First-principles data

| crystal | system | functional | remark | result |
|---|---|---|---|---|
| supported Ru_6 cluster on NH2- and NH-covered β-Si3N4(10-10) (4.5 and 4.5 per nm², respectively) | lowest heaped or upright form | r2SCAN+rVV10 | - | r_min(Ru-Ru) within the cluster 2.26 angstrom; distance to the nearest surface N atom 2.18 angstrom; Σq_Bader over the cluster atoms -0.13 e; cluster net spin magnetic moment from Hirshfeld analysis 3.8 μ_B; cluster adhesion energy referenced to the unrelaxed gas-phase cluster in its supported shape (positive means bound) 4.83 eV |
| surface reaction HI* + F* → HF* + I* on the W(110) surface | - | optB88-vdW//rev-vdW-DF2 | not checked against measurements | reaction energy with each species adsorbed separately -0.73 eV |